Formula, Space group, System, Theory, Remark, Result, experiment
HfZr3Pb2As2, P3m1, on the lattice of HfZr3Sb2As2, GGA-PBEsol, -, C33 169.9 GPa; C44 109.2 GPa; ν_VRH 0.366, -
Co₄FeMn₃, No. 139, -, PBEsol+DMFT, -, maximum long-time d-shell magnetic moment in the paramagnetic phase 1.531 μB; largest instantaneous d-electron local moment 2.500 μB; effective mass enhancement 2.571, -
FeCs₂F₆, No. 164, opposite spins on successive (10-11) layers, r2SCAN meta-GGA, doubtful: it includes the strain energy of another functional's geometry, E − E_FM (reference started ferromagnetic) -102.6 meV per Fe atom, -
NbAlO₄, No. 18, -, r2SCAN meta-GGA, doubtful: it includes the strain energy of another functional's geometry, ΔH_f -3.1 eV atom⁻¹, -
Ir₂SrO₆, No. 162, under uniaxial strain of +0.75% in the [0001] direction, GGA-PBEsol, doubtful, strain energy per atom 0.026 meV/atom; σ_uniaxial (tensile > 0) 0.493 GPa, -
ordered Si₀.₅Sn₀.₅, No. 186, -, r2SCAN meta-GGA, -, average volume per atom 27 Å^3/atom, -
LiIrSn2O6, R3, -, GGA-PBEsol, -, wavenumber of the lowest-lying optical phonon at the Brillouin zone centre (negative if imaginary) 143.5 cm-1, -
ScNaAs₂O₇, No. 5, -1% (001) biaxial strain, HSE06+BSE, -, binding energy E_b of the lowest-energy direct exciton 1.050 eV; first bright exciton energy E_X 4.846 eV; refractive index at 589 nm including excitonic effects 1.882, -
bct Sn, No. 139, -, r2SCAN meta-GGA, -, C13 48.79 GPa; C33 81.24 GPa; C44 6.94 GPa; ν_VRH 0.398; aggregate compressional wave velocity V_P 3.023 km s⁻¹; transverse wave speed c_T in a polycrystalline solid 1.246 km s⁻¹, "Sn (I41/amd): longitudinal speed of sound 3380 m/s (293 K), transverse speed of sound 1.67 km/s (298 K); Sn (beta (white tin), I41/amd): Poisson's ratio 0.33"
Co₂BaGe, No. 194, -, HSE06 hybrid DFT, -, computed electronic band gap 0.0 eV, -
SrBa4O5, C2/m, -, rigid-ion Morse (force field), -, average volume per atom 20 Å^3/atom, -
TiBi₂CaO₆, No. 146, -, QSGW, -, computed electronic band gap 4.8 eV, -
InSbS₂, No. 160, -, r²SCAN+rVV10, -, a-axis lattice constant 3.900 Å; cell length c 23.32 Å; mass per unit volume 4.876 g/cm3; mean nearest-neighbour distance 2.773 Å, -
C6H2B2Cl2O4, P-1, -, HSE06+D3, -, wavenumber of the lowest-lying optical phonon at the Brillouin zone centre (negative if imaginary) 47.72 cm-1, -
K2MnGeF6, R-3, "+2% biaxial strain in the (0001) plane, other dimensions held", HSE06 hybrid DFT, -, largest atomic spin magnetic moment 4.641 μB; strain energy per atom 4.566 meV/atom; average in-plane stress (σ_xx + σ_yy)/2 (tensile > 0) 2.588 GPa, -
LiYRhSb, F-43m, -, GGA-PBEsol, -, directionally averaged hole effective mass (harmonic mean) 0.313 m_0; Voigt–Reuss–Hill shear modulus 56.20 GPa; Young's modulus (Voigt–Reuss–Hill average) 143.5 GPa; C11 162.2 GPa; C12 79.32 GPa, -